Zr2CN (P3m1, no. 156) by PBEsol → density of states within about 0.4 eV of the Fermi level 0.245 states/eV per atom, energy relative to the P-3m1 order -15.41 meV/atom
Fe3Ni3O8 (Imm2, no. 44), [001] axis strained uniaxially by +0.8% by LDA (remark: doubtful) → density of states within about 0.4 eV of the Fermi level 0.681 states/eV per atom, spin polarisation near the Fermi level -67.68 %, largest spin moment on one atom 3.271 μB
Nb2Mo2Se5Te3 (Pm), +0.8% uniaxial strain along [001] by PBE+D3(BJ) → density of states within about 0.4 eV of the Fermi level 0.443 states/eV per atom, energy relative to the unstrained cell 0.168 meV/atom, uniaxial stress, positive in tension 0.382 GPa
WMoS4 (Pm, no. 6) by r2SCAN → density of states within about 0.4 eV of the Fermi level 0.282 states/eV per atom
W3SnS5Se3 (P3m1, no. 156), [11-20] axis strained uniaxially by -1.5% by PBE+D3(BJ) → density of states within about 0.4 eV of the Fermi level 0.175 states/eV per atom, energy relative to the unstrained cell 2.301 meV/atom, uniaxial stress, positive in tension -2.493 GPa
HfW3C2 (P63/mmc, no. 194), under biaxial strain of +2% in the (0001) plane by PBEsol → density of states within about 0.4 eV of the Fermi level 0.767 states/eV per atom, energy relative to the unstrained cell 13.28 meV/atom, mean in-plane stress, positive in tension 7.652 GPa
α-Sr2VO4 by vdW-DF (remark: doubtful) → density of states within about 0.4 eV of the Fermi level 0.431 states/eV per atom
Ti3V2Ge3 (P63/mcm, no. 193), [0001] axis strained uniaxially by -1.6% by LDA (VWN) → density of states within about 0.4 eV of the Fermi level 0.748 states/eV per atom
HfNb3Si2C6 (P3m1, no. 156) by LDA → density of states within about 0.4 eV of the Fermi level 0.296 states/eV per atom
Co6Pd (P-3m1, no. 164), under biaxial strain of +1.5% in the (0001) plane by PBEsol (remark: doubtful) → density of states within about 0.4 eV of the Fermi level 0.979 states/eV per atom, spin polarisation near the Fermi level -55.92 %
Hf3Ni2Si3 (Cmcm, no. 63), under biaxial strain of +1.6% in the (010) plane by r2SCAN → density of states within about 0.4 eV of the Fermi level 0.496 states/eV per atom, energy relative to the unstrained cell 6.775 meV/atom, mean in-plane stress, positive in tension 4.523 GPa
Cr3SnO8 (C2/m, no. 12), under biaxial strain of +0.75% in the (001) plane by LDA → density of states within about 0.4 eV of the Fermi level 0.346 states/eV per atom, largest spin moment on one atom 1.969 μB, energy relative to the unstrained cell 0.873 meV/atom, mean in-plane stress, positive in tension 2.182 GPa
HfReS2Te2 (Imm2, no. 44), (001)-plane biaxial strain: +2%, cell clamped out of plane by PBE → density of states within about 0.4 eV of the Fermi level 0.490 states/eV per atom, energy relative to the unstrained cell 6.793 meV/atom, mean in-plane stress, positive in tension 2.062 GPa
VSn3S6Se2 (P2/m, no. 10) by LDA → density of states within about 0.4 eV of the Fermi level 0.371 states/eV per atom, spin polarisation near the Fermi level 40.19 %, largest spin moment on one atom 0.822 μB
RuCo4Si10 (Immm, no. 71), under biaxial strain of -0.75% in the (001) plane by PBE → density of states within about 0.4 eV of the Fermi level 0.418 states/eV per atom, energy relative to the unstrained cell 1.203 meV/atom, mean in-plane stress, positive in tension -1.983 GPa
Sr3NiIrO6 (R-3c, no. 167) by PBE (remark: doubtful) → density of states within about 0.4 eV of the Fermi level 0.428 states/eV per atom, spin polarisation near the Fermi level 6.45 %